Calculations on UNb3B6 [Amm2] with DFT (PBE) yield a formation energy of -0.24 eV/atom.
Calculations on CrWCl6 [P2/m] with r2SCAN+U yield a formation energy of -1.19 eV/atom.
With DFT (r2SCAN), we obtain for TlCr2RuO8 [C2/m] a highest magnetic moment on any atom of 0.66 μ_B, a magnetic polarization J of 0.00 T and a ferromagnetic stabilization energy relative to the lowest competing magnetic order of -3 meV per magnetic atom.
Experiment gives MoN (δ, hexagonal) a bulk modulus of 345 GPa. Calculations on NiAs-type molybdenum mononitride with DFT (r2SCAN) yield a K_0 of 373 GPa.